DFT results

Calculations on CTi2Tl (No. 194) with r²SCAN yield a magnetic moment per atom of 0.00 μ_B/atom. Calculations on Ir2PbS4 (No. 227) with r²SCAN yield a magnetic moment per atom of 0.00 μ_B/atom. Calculations on Ni6O7 (No. 164) with r2SCAN+U yield a magnetic moment per atom of 0.00 μ_B/atom. Calculations on Ba2O3Pt (No. 71) with r2SCAN+rVV10 yield a magnetic moment per atom of 0.00 μ_B/atom. Calculations on BeIr (No. 221) with r²SCAN yield a magnetic moment per atom of 0.00 μ_B/atom. With GGA-PBEsol, we obtain for Li11RbS16Sb3Ta (No. 2) a magnetic moment per atom of 0.00 μ_B/atom. Calculations on CuO3Sc (No. 194) with r2SCAN+U yield a magnetic moment per atom of 0.00 μ_B/atom. With r²SCAN, we obtain for GeNa2S4Sr (No. 121) a magnetic moment per atom of 0.00 μ_B/atom. With r²SCAN, we obtain for BPd6Zn2 (No. 225) a magnetic moment per atom of 0.00 μ_B/atom. Calculations on Cl4I2K2PbSn (No. 14) with r2SCAN+rVV10 yield a magnetic moment per atom of 0.00 μ_B/atom. With r2SCANh, we obtain for BiO40RhSn14Ti4 (No. 1) a magnetic moment per atom of 0.00 μ_B/atom. Calculations on Ba3HgNa2Po2Te2 (No. 129) with r2SCAN+rVV10 yield a magnetic moment per atom of 0.00 μ_B/atom.